DFT results

gaseous FeH2(CO)2, name: dicarbonyldihydridoiron by binary-encounter-Bethe (BEB) theory on Hartree-Fock orbitals with an ωB97M-V threshold (remark: not checked against measurements; Hartree-Fock's electronic state may differ from DFT's) → electron-impact ionization rate coefficient (Maxwellian electrons, kT = 2 eV) 2.5e-16 m³/s, electron-impact ionization rate coefficient (Maxwellian electrons, kT = 3 eV) 1.8e-15 m³/s, electron-impact ionization rate coefficient (Maxwellian electrons, kT = 5 eV) 1.1e-14 m³/s, electron-impact ionization rate coefficient (Maxwellian electrons, kT = 10 eV) 5.6e-14 m³/s
CO* → C* + O* on Ru(10-11) by rev-vdW-DF2 → C-O distance in the transition state (breaking bond) 1.76 Å, magnitude of the transition state's imaginary frequency (rigid slab) 562 cm-1, net Bader charge on the adsorbate in the transition state -1.21 e, zero-point correction to the forward barrier -0.05 eV
amorphous InGaZnO_x (In/Ga/Zn molar ratio 2/1/1), Ga atom (bonded to 4 O; 3.32 Å from the defect) at an O vacancy (charge 0; the missing O was bonded to 3 In and 1 Zn; nearest metals In at 1.8 Å, In at 2.0 Å, Zn at 2.1 Å, In at 2.6 Å and Ga at 3.3 Å) by DFT (r2SCAN) (remark: not checked against measurements; a learned potential made the glass; with the core hole its sign may differ) → initial-state Ga 1s binding-energy shift (relative to its element's mean in the defect-free film) 0.29 eV, initial-state Ga 1s binding-energy shift (relative to the same atom without the defect) -0.06 eV
gaseous Mo(SiH3O)2Br2 by ωB97X-D3(BJ) → dipole moment 1.83 D